compound & space group & system & theory & remark & result \\
\hline
low-density a-InGaZnO$_4$ (ρ = 4.75 g/cm³) & - & O atom (bonded to 3 Ga at 1.85 to 1.94 Å), undefected host, quenched structure no. 1 & r2SCAN with semicore states & such values missed their lab check; a learned potential made the glass & quadrupole coupling C_Q of ¹⁷O 4.10 MHz \\
gas-phase dissociation PhNHMe⁺ → C7H8N⁺ (SMILES C[N]c1ccccc1) + H & - & parent molecule: N-methylaniline & ωB97M-V//ωB97X-D3(BJ) & not checked against measurements & dissociation energy at 0 K 4.07 eV \\
monoclinic As2Se3 & P21/c & P on As's site, on the 4e site with 3 Se neighbours at a mean 2.42 Å, with the pure elements as reservoirs & HSE06 & not checked against measurements & formation energy with Fermi level in mid gap 0.15 eV; most stable charge with Fermi level in mid gap 0.00 e; formation energy with Fermi level at valence band top (charge 0) 0.15 eV \\
anatase TiO$_2$(101) with 3.4 HBr per nm² adsorbed on the clean surface & - & cell area 1.16 nm² & r2SCAN+rVV10 & - & number of broken back bonds in the cell 0.0 \\
amorphous InGaZnO_x (In/Ga/Zn molar ratio 1/2/1) & - & Ga atom (bonded to 6 O; 3.81 Å from the defect) at an O vacancy holding one H (charge -1; as H on metal; the missing O was bonded to 3 Ga; nearest metals Ga at 1.4 Å, Zn at 2.0 Å, Ga at 2.3 Å, Zn at 3.0 Å and Ga at 3.2 Å) & HSE06 on r2SCAN geometries & such values missed their lab check; a learned potential made the glass; metals trap two of the electrons, and in HSE06 such forms are almost never as stable as charge +1 & quadrupole coupling C_Q of ⁷¹Ga 18.7 MHz \\
zinc blende GaN co-doped with 12.5% Zn and 12.5% Si on the cation sites & - & no applied stress, one SQS realization with cell contents Ga$_{36}$Zn$_6$Si$_6$N$_{48}$ & HSE06 on r2SCAN+rVV10 geometries & not checked against measurements & highest filled level relative to the wurtzite phase's (aligned at the anions) -0.31 eV; lowest empty level relative to the wurtzite phase's (aligned at the anions) -0.10 eV \\
Be substitutional at the Sn site of freestanding single-layer 1T-SnS$_2$ & - & - & r2SCAN+rVV10 & a lower bound, as the guest's own compounds aren't counted; not checked against measurements & formation energy when neutral (Sn-rich, with Be from hcp Be) 1.21 eV; formation energy when neutral (S-rich, with Be from hcp Be) -0.17 eV \\
cyclo[CH2CH2CHCHCH] adsorbed on Cu(111) & - & - & r2SCAN+rVV10//rev-vdW-DF2 & the same calculation in rev-vdW-DF2 missed its lab check & formation energy (against CH4(g) and H2(g)) 5.44 eV \\